| formula | symmetry | case | method | remark | formation energy with Fermi level in mid gap [eV] |
|---|---|---|---|---|---|
| triclinic K5Na3Mo4O16 | No. 1 | niobium atom occupying a molybdenum lattice site, lattice site 1a (0.01 1.01 0.72), growth environment most favourable for its incorporation | r2SCAN with HSE06 band edges | further charges may be stable | 1.28 |
| M'-YTaO4 | No. 13 | native tantalum interstitial, defect formation energy minimized over growth conditions | r2SCAN with HSE06 band edges | - | 1.80 |